Calculated properties

r2SCAN on HSE06 geometries run on monoclinic HfO₂, substitutional Si on the Hf site adjacent to substitutional Si on the Hf site, charge +1, spin 1/2, about C1 symmetry, nucleus: Hf with 7 O at 2.03 to 2.27 Å, 3.39 Å from the atom with the most spin (remark: the isotropic part lacks core polarization) finished: ¹⁷⁷Hf isotropic hyperfine parameter a_iso = -8.32 MHz, dipolar ¹⁷⁷Hf hyperfine coupling constant T (A∥ = a_iso + 2T) = 0.75 MHz